First-principles data

Crystal, System, Functional, Remark, Longitudinal sound speed along c at open circuit [km/s]
wurtzite-structure AlN with 12.5% of its cation sites occupied by Sc, "stress-free, Al42Sc6N48 SQS supercell, one configuration", GGA-PBEsol, -, 9.83
wurtzite AlN with Y on 25% of the cation sites, "stress-free, one quasi-random Al36Y12N48 cell", r²SCAN+rVV10, -, 8.69
wurtzite-structure ZnO with 8.33% of its cation sites occupied by Ca, "stress-free, Zn44Ca4O48 SQS supercell, one configuration", HSE, not checked against measurements, 6.24
"wurtzite AlN alloyed with Zn and Sn at 8.33% and 8.33% of the cation sites, respectively", "stress-free, Al40Zn4Sn4N48 SQS supercell, one configuration", GGA-PBEsol, -, 9.49
"wz-AlN containing Mg and Zr at overall cation-site fractions of 12.5% and 12.5%, with the dopants filling consecutive (0001) cation layers in turn", "Al36Mg6Zr6N48 periodic cell, no epitaxial constraint, relaxed lattice", r²SCAN, -, 9.66
wurtzite-structure GaN with 8.33% of its cation sites occupied by Lu, "(0001) film, in-plane biaxial strain -3%, a single quasi-random Ga44Lu4N48 configuration", r²SCAN, not checked against measurements, 7.72
wurtzite Zn0.67Mg0.33O with zirconium substituted on 4.17% of cation sites and a compensating cation-vacancy concentration of 4.17% of cation sites, "stress-free, Zn28Mg16Zr2O48 SQS supercell, one configuration", r²SCAN, not checked against measurements, 5.77
wurtzite ZnO with Cd on 16.7% of the cation sites, "stress-free, one quasi-random Zn40Cd8O48 cell", r²SCAN, not checked against measurements, 6.01
wurtzite AlN with Ca on 8.33% of the cation sites and Si on 8.33% of the cation sites, "(0001) film at -3% biaxial strain, one quasi-random Al40Ca4Si4N48 cell", DFT-LDA, not checked against measurements, 10.94
wurtzite GaN with Sr on 25% of the cation sites and Sn on 25% of the cation sites, "stress-free, one quasi-random Ga24Sr12Sn12N48 cell", HSE, not checked against measurements, 5.98
wurtzite AlN with a La cation site fraction of 25% and every dopant column along c fully occupied, "Al36La12N48 periodic cell, no epitaxial constraint, relaxed lattice", DFT-LDA, -, 8.25
wurtzite-structure AlN with 16.7% of its cation sites occupied by Y, "stress-free, Al40Y8N48 SQS supercell, one configuration", r²SCAN, -, 9.29